When HfNiSi₂ in #31 (+1% biaxial strain parallel to (001)) is calculated with WC, the N(E) within ~0.2 eV of EF is 0.297 states/eV per atom, the strain energy is 2.778 meV per atom and the average in-plane stress (tensile positive) is 3.113 GPa.
When CoNi2Fe in I-4m2 is calculated with PBEsol, the N(E) within ~0.2 eV of EF is 1.019 states/eV per atom, the mean carrier speed at the Fermi energy is 2.639 10⁵ m/s, the spin polarization near EF is -67.01 %, the largest atomic spin magnetic moment is 2.582 μB, the polarization-averaged intraband plasma energy is 5.763 eV and the ab-plane unscreened plasma frequency is 5.721 eV.
When Ti2PtSe2Te4 in P3m1 (-4.5% uniaxial strain along [11-20]) is calculated with LDA, the N(E) within ~0.2 eV of EF is 0.502 states/eV per atom.
We ran LDA on GaAlNAs in #156 and found that its N(E) within ~0.2 eV of EF is 0.101 states/eV per atom.
We ran PBEsol on CuAuNiGa in #216 and found that its N(E) within ~0.2 eV of EF is 0.458 states/eV per atom and its mean carrier speed at the Fermi energy is 7.642 10⁵ m/s.
When CoNiGe₂ in #31 (shear strain of +2.25% between the [001] and [010] directions) is calculated with rSCAN, the N(E) within ~0.2 eV of EF is 0.317 states/eV per atom.
We ran PBE on L12 TiNi₃ (remark: doubtful) and found that its N(E) within ~0.2 eV of EF is 0.228 states/eV per atom.
We ran PBE on α-Sn (under uniaxial strain of +3% in the [111] direction) and found that its N(E) within ~0.2 eV of EF is 0.076 states/eV per atom.
We ran PBEsol on La₂NP in #166 (-1.5% biaxial strain parallel to (0001)) (remark: doubtful) and found that its N(E) within ~0.2 eV of EF is 0.160 states/eV per atom.
When HgGaTe2 in P-6m2 is calculated with PBE+D3(BJ), the N(E) within ~0.2 eV of EF is 0.212 states/eV per atom.
When TaAs₂ in #139 (constrained to the WAs₂ lattice) is calculated with r2SCAN+rVV10 (remark: doubtful: it relaxed to a cell whose proportions differ from the given one's by over 8%), the N(E) within ~0.2 eV of EF is 0.728 states/eV per atom and the mean carrier speed at the Fermi energy is 4.694 10⁵ m/s.
When B1 SnC is calculated with MS2, the N(E) within ~0.2 eV of EF is 0.384 states/eV per atom and the mean carrier speed at the Fermi energy is 6.466 10⁵ m/s.
We ran r2SCAN+rVV10 on B2 CoFe in #221 and found that its N(E) within ~0.2 eV of EF is 0.364 states/eV per atom, its spin polarization near EF is -24.25 %, its modulus of rigidity (Hill average) is 115.3 GPa, its Hill-averaged Young's modulus is 290.7 GPa, its C11 is 308.1 GPa and its C12 is 149.2 GPa.
We ran r2SCAN on MnP-type RuAs (under uniaxial strain of -2% in the [001] direction) and found that its N(E) within ~0.2 eV of EF is 0.773 states/eV per atom, its strain energy is 2.874 meV per atom and its tension-positive uniaxial stress is -2.586 GPa.
We ran PBE on Mn2OSe in I-4m2 (remark: not the ground state) and found that its N(E) within ~0.2 eV of EF is 0.713 states/eV per atom, its mean carrier speed at the Fermi energy is 1.671 10⁵ m/s, its spin polarization near EF is 54.55 % and its largest atomic spin magnetic moment is 3.055 μB.
When δ′-NbN in P63/mmc is calculated with RPBE, the N(E) within ~0.2 eV of EF is 0.314 states/eV per atom and the mean carrier speed at the Fermi energy is 4.202 10⁵ m/s.
We ran AM05 on Ti₃PtPd₂Ge₃ in #38 and found that its N(E) within ~0.2 eV of EF is 0.525 states/eV per atom.
We ran PBE on VWGe₂Si₂ in #38 and found that its N(E) within ~0.2 eV of EF is 0.356 states/eV per atom.
When MnNi2 in I4/mmm is calculated with rev-vdW-DF2 (remark: not the ground state), the N(E) within ~0.2 eV of EF is 1.573 states/eV per atom and the spin polarization near EF is 15.63 %.
We ran vdW-DF-cx on ordered In₀.₆Ga₀.₄As₀.₂Sb₀.₈ in #160 ((0001) in-plane biaxial strain of -2.4%, no out-of-plane cell relaxation) and found that its N(E) within ~0.2 eV of EF is 0.065 states/eV per atom, its strain energy is 12.59 meV per atom and its average in-plane stress (tensile positive) is -2.812 GPa.
We ran BLYP on hexagonal Ni2In in P63/mmc (at 4 GPa) (remark: doubtful: the average over energy may be far from the value at the Fermi level itself, and can even change the other way) and found that its N(E) within ~0.2 eV of EF is 0.619 states/eV per atom.
We ran PBE on VNbO₄ in #65 (-0.5% biaxial strain parallel to (100)) and found that its N(E) within ~0.2 eV of EF is 0.545 states/eV per atom, its spin polarization near EF is 83.58 %, its largest atomic spin magnetic moment is 1.571 μB, its strain energy is 0.969 meV per atom and its average in-plane stress (tensile positive) is -2.402 GPa.
When Cu2NF in P-4m2 (at 10 GPa) is calculated with PBE+D3(BJ), the N(E) within ~0.2 eV of EF is 0.298 states/eV per atom and the mean carrier speed at the Fermi energy is 3.717 10⁵ m/s.
We ran LDA on a sheet of MoSnS4 and found that its N(E) within ~0.2 eV of EF is 0.414 states/eV per atom.